DFT results

At the PET-OMat-S (machine-learned potential) level, O<sub>8</sub>ScTa<sub>2</sub>Y (P2) (biaxial ε<sub>∥</sub> = +1.5%, (010) plane) shows an energy relative to the unstrained cell of 5.253 meV/atom and a mean in-plane stress, positive in tension of 4.435 GPa.
At the MACE-MPA-0 (machine-learned potential) level, FeMnNi<sub>2</sub> (Imm2) (+1.5% biaxial (001) strain at constant perpendicular cell length) shows an energy relative to the unstrained cell of 6.225 meV/atom and a mean in-plane stress, positive in tension of 5.505 GPa.
At the PET-OMat-S (machine-learned potential) level, KLaO<sub>6</sub>Ti<sub>2</sub> (P4/mmm) (-2.4% biaxial (001) strain at constant perpendicular cell length) shows an energy relative to the unstrained cell of 18.51 meV/atom and a mean in-plane stress, positive in tension of -10.79 GPa.
According to MACE-MPA-0 (machine-learned potential), alpha-AgSbS2 (C2/c) (+1.5% uniaxial strain along [001]) has an energy relative to the unstrained cell of 0.514 meV/atom and a uniaxial stress, positive in tension of 0.442 GPa.
At the GFN1-xTB (tight binding) level, Al<sub>5</sub>As<sub>3</sub>InP<sub>3</sub> (P1) (uniaxial ε_[100] = +3.6%, ε<sub>⊥</sub> = 0) shows an energy relative to the unstrained cell of 9.190 meV/atom and a uniaxial stress, positive in tension of 3.648 GPa.
At the DFT (r2SCAN) level, pyrochlore Bi<sub>2</sub>O<sub>7</sub>Os<sub>2</sub> (biaxial ε<sub>∥</sub> = +0.75%, (001) plane) shows an energy relative to the unstrained cell of 1.231 meV/atom and a mean in-plane stress, positive in tension of 2.349 GPa.
According to DFT (LDA), ordered BaHf<sub>0.25</sub>Zr<sub>0.75</sub>O<sub>3</sub> (Im-3m) (biaxial ε<sub>∥</sub> = +2%, (001) plane) has an energy relative to the unstrained cell of 12.87 meV/atom and a mean in-plane stress, positive in tension of 7.163 GPa.
According to MACE-MPA-0 (machine-learned potential), Cu<sub>4</sub>KSe<sub>3</sub> (P4/mmm) (uniaxial ε_[100] = +2.4%, ε<sub>⊥</sub> = 0) has an energy relative to the unstrained cell of 2.028 meV/atom and a uniaxial stress, positive in tension of 1.310 GPa.
At the PET-OMAD-S (machine-learned potential) level, CdLi<sub>2</sub>SiTe<sub>4</sub> (I-4) (shear strain of +4.5% between the [100] and [001] directions) shows an energy relative to the unstrained cell of 2.906 meV/atom and a shear stress of 0.650 GPa.
According to DFT (PBE), InGa3O6 (Cm) (+2.25% uniaxial strain along [010], other dimensions held) has an energy relative to the unstrained cell of 4.779 meV/atom and a uniaxial stress, positive in tension of 5.991 GPa.
According to MACE-MPA-0 (machine-learned potential), ordered Sr<sub>0.5</sub>Ca<sub>0.5</sub>TiO<sub>3</sub> (I-42m) (biaxial ε<sub>∥</sub> = +1.6%, (001) plane) has an energy relative to the unstrained cell of 5.440 meV/atom and a mean in-plane stress, positive in tension of 4.483 GPa.
According to DFT (PBEsol), GeSiO4 (Cmmm) (+1.5% uniaxial strain along [100]) has an energy relative to the unstrained cell of 2.619 meV/atom and a uniaxial stress, positive in tension of 6.911 GPa.
According to DFT (LDA), TaNbO5 (Pmm2) (+3.6% shear strain between [100] and [010]) has an energy relative to the unstrained cell of 0.824 meV/atom and a shear stress of 0.554 GPa.
At the SevenNet-0 (machine-learned potential) level, AgIn (P-6m2) ([11-20] axis strained uniaxially by -1%) shows an energy relative to the unstrained cell of 0.022 meV/atom and a uniaxial stress, positive in tension of -0.034 GPa.
According to MACE-MPA-0 (machine-learned potential), Hf<sub>2</sub>Ni<sub>3</sub>Si<sub>4</sub> (Cmce) (biaxial ε<sub>∥</sub> = +2%, (001) plane) has an energy relative to the unstrained cell of 10.31 meV/atom and a mean in-plane stress, positive in tension of 5.886 GPa.
At the DFT (LDA) level, CuAu-I ordered In<sub>0.5</sub>Ga<sub>0.5</sub>As (P-4m2) ([110] axis strained uniaxially by +2%) (remark: doubtful: it includes the strain energy of another functional's geometry) shows an energy relative to the unstrained cell of 3.664 meV/atom.